First-principles data

We ran transition-state theory on ωB97M-V//r2SCAN+rVV10 on tetraisopropoxohafnium adsorbed on amorphous SiO2 surface with an OH density of 4.1 nm⁻² (1.45 nm² surface unit cell) (remark: not checked against measurements; one patch of a glass that a learned potential made; the slab has a lower form) and found that its Arrhenius E_a for molecular desorption at 250 °C is 1.60 eV, its log10 k_des (k_des in s⁻¹) for desorption of the intact molecule at 150 °C is 2.2, its log10 k_des (k_des in s⁻¹) for desorption of the intact molecule at 250 °C is 5.8, its log10 k_des (k_des in s⁻¹) for desorption of the intact molecule at 350 °C is 8.3 and its log10 k_des (k_des in s⁻¹) for desorption of the intact molecule at 450 °C is 10.1.